DFT results

[one-shot HSE06 on r2SCAN+rVV10 orbitals and geometries] unsupported 6-cation-layer (001) slab cleaved from ferroelectric o-Hf0.5Zr0.5O2 (Pca21), c as polar axis, alternating Hf and Zr planes, 1×2 cell, positive face terminated by 2 OH⁻ and negative face by 2 H⁺, 2 Lu for Hf with 1 O vacancy per cell of 53 Å², dopants in the outermost cation layer on the negative side (remark: not checked against measurements): lutetium dissolution energy (bixbyite Lu2O3 in, monoclinic HfO2 out) = -0.250 eV per Lu
[LDA on r2SCAN+rVV10 geometries] a free-standing (100) film of 6 cation layers cut from polar orthorhombic (Pca21) HfO2, polar axis c, 1×2 cell, bare, doped with 2 Lu for Hf and 1 O vacancy per 51 Å² cell, dopants in the middle layers (remark: not checked against measurements; the doped film is only metastable; includes a rearrangement of a face): lutetium dissolution energy (bixbyite Lu2O3 in, monoclinic HfO2 out) = 0.501 eV per Lu, magnitude of the doping-induced change in the vacuum-level step = 0.33 eV
[LDA on r2SCAN+rVV10 geometries] freestanding (110)-oriented rutile TiO2 (P42/mnm) film 6 cation layers thick, 2×1 lateral cell (38 Å²), no adsorbates, 2 substitutional Lu at Ti sites and 1 V_O, dopants in the subsurface cation layer (remark: not checked against measurements): solution energy (taking up bixbyite Lu2O3 and giving off rutile TiO2) = 0.762 eV per Lu, doping-induced change in the vacuum level difference (dopant-side surface minus opposite surface) = 0.31 eV